Computed values

At the DFT-HSE06 level, Bi2Ni (Pa-3) shows a density of states within about 0.4 eV of the Fermi energy of 0.399 states/eV per atom.